DFT results

With rev-vdW-DF2, we obtain for an ordered monolayer of the amine C18H39N (R-NH2 → RNH2*, R = octadecyl) on bare Au(111) (4.58 molecules per nm², 1 per cell) (remark: this kind of calculation missed its lab check; such tilts were far too large; without the herringbone reconstruction) a tail tilt angle θ from the surface normal of 39 °.

With rev-vdW-DF2, we obtain for an ordered monolayer of the carboxylic acid C7H5F9O2 (R-COOH → RCOO* + ½ H2, R = 1H,1H,2H,2H-perfluorohexyl) on unmodified TiN (100) surface (2.8 molecules/nm², 1 per cell) (remark: this kind of calculation missed its lab check; such tilts were far too large) a tail tilt angle θ from the surface normal of 54 °.

Calculations on an ordered monolayer of the carboxylic acid C7H6O2 (R-COOH → RCOO* + H*, R = phenyl, H* on a surface anion) on unmodified RuO2 (110) surface (2.55 molecules/nm², 1 per cell) with rev-vdW-DF2 (remark: this kind of calculation missed its lab check; r2SCAN+rVV10's magnetism here may be an artefact; such tilts were far too large; without spin, though the layer may be magnetic) yield a tail tilt angle θ from the surface normal of 17 °.

With rev-vdW-DF2, we obtain for an ordered monolayer of the phosphonic acid C6H2F5O3P (R-PO(OH)2 → RPO3H* + ½ H2, R = pentafluorophenyl) on bare Mo(110) (2.86 molecules per nm², 1 per cell) (remark: this kind of calculation missed its lab check; such tilts were far too large) a tail tilt angle θ from the surface normal of 39 °.

With rev-vdW-DF2, we obtain for an ordered monolayer of the alcohol C4H10O (R-OH → RO* + H*, R = butyl, H* on a surface anion) on bare α-Al2O3(1-102) (4.11 molecules per nm², 1 per cell) (remark: this kind of calculation missed its lab check; such tilts were far too large) a tail tilt angle θ from the surface normal of 41 °.

With rev-vdW-DF2, we obtain for an ordered monolayer of the sulfonic acid C12H26O3S (R-SO3H → RSO3* + ½ H2, R = dodecyl) on clean Ni(111) (4.81 molecules/nm², 1 per cell) (remark: this kind of calculation missed its lab check; such tilts were far too large) a tail tilt angle θ from the surface normal of 30 °.

Calculations on an ordered monolayer of the carboxylic acid C19H38O2 (R-COOH → RCOO* + ½ H2, R = octadecyl) on uncoated W2N(001) in the tetragonal β-Mo2N structure type (5.46 molecules/nm², 1 per cell) with rev-vdW-DF2 (remark: this kind of calculation missed its lab check; such tilts were far too large) yield a tail tilt angle θ from the surface normal of 23 °.

Calculations on an ordered monolayer of the amine C4H11N (R-NH2 → RNH2*, R = butyl) on bare β-Mo2N(001) (5.54 molecules per nm², 1 per cell) with rev-vdW-DF2 (remark: this kind of calculation missed its lab check; r2SCAN+rVV10's magnetism here may be an artefact; such tilts were far too large) yield a tail tilt angle θ from the surface normal of 21 °.

With rev-vdW-DF2, we obtain for an ordered monolayer of the carboxylic acid C7H6O2 (R-COOH → RCOO* + ½ H2, R = phenyl) on clean θ-TaN(0001) (Ta-terminated) (3.36 molecules/nm², 1 per cell) (remark: this kind of calculation missed its lab check; such tilts were far too large; a carboxylate has bent over, and binds through its carbon too) a tail tilt angle θ from the surface normal of 28 °.

With rev-vdW-DF2, we obtain for an ordered monolayer of the sulfonic acid C4H10O3S (R-SO3H → RSO3* + ½ H2, R = butyl) on unmodified RuAl (110) surface (3.99 molecules/nm², 1 per cell) (remark: this kind of calculation missed its lab check; r2SCAN+rVV10's magnetism here may be an artefact; such tilts were far too large) a tail tilt angle θ from the surface normal of 37 °.

With rev-vdW-DF2, we obtain for an ordered monolayer of the thiol C10H5F17S (R-SH → RS* + ½ H2, R = 1H,1H,2H,2H-perfluorodecyl) on clean Ti(0001) (2.69 molecules/nm², 1 per cell) (remark: this kind of calculation missed its lab check; r2SCAN+rVV10's magnetism here may be an artefact; such tilts were far too large; without spin, though the layer may be magnetic) a tail tilt angle θ from the surface normal of 49 °.

With rev-vdW-DF2, we obtain for an ordered monolayer of the carboxylic acid C19H38O2 (R-COOH → RCOO* + ½ H2, R = octadecyl) on clean Cu(110) (5.58 molecules/nm², 1 per cell) (remark: this kind of calculation missed its lab check; such tilts were far too large) a tail tilt angle θ from the surface normal of 19 °.